We ran r²SCAN on Mn6Ga5Al in Cmmm (remark: metallic, and in good metals electrons carry most of the heat) and found that its bulk over shear modulus is 1.46, its longitudinal sound speed is 5.27 km/s, its transverse sound speed is 3.15 km/s, its mean sound speed is 3.49 km/s, its Debye temperature is 430 K and its minimum lattice thermal conductivity is 1.1 W/(m K).
When Tl2PbPo2 in R-3m is calculated with r2SCAN+rVV10, the nearest neighbours (Tl–Po) is 3.26 Å and the nearest neighbours (Pb–Po) is 3.32 Å.
When AgZn6Al2 in C2/m is calculated with r²SCAN, the elastic constant (C11) is 78.1 GPa, the elastic constant (C12) is 69.0 GPa, the elastic constant (C13) is 47.9 GPa, the elastic constant (C22) is 131 GPa, the elastic constant (C23) is 62.0 GPa and the elastic constant (C33) is 205 GPa.
When Y2ZnCrO6 in P-1 is calculated with r2SCAN+U, the elastic constant (C45) is 2.7 GPa, the elastic constant (C46) is 0.7 GPa and the elastic constant (C56) is -6.6 GPa.
We ran r²SCAN on IrSnZr in P-62m, no. 189 and found that its states at Fermi level with spin-orbit coupling is 0.15 per eV per atom.
When Pd5Sc in P-62m, no. 189 is calculated with r²SCAN, the mean Bader charge (Sc) is 1.67 e and the mean Bader charge (Pd) is -0.33 e.
We ran r²SCAN on Al2Rb2SiSn in P4mm, no. 99 and found that its states at Fermi level with spin-orbit coupling is 0.14 per eV per atom.
We ran r²SCAN on In3Ir2Mg3Ni in P-62m, no. 189 and found that its interband ε2 (0.5 eV) is 102, its interband ε2 (0.75 eV) is 46, its interband ε2 (1 eV) is 45, its interband ε2 (1.25 eV) is 29, its interband ε2 (1.5 eV) is 21 and its interband ε2 (2 eV) is 14.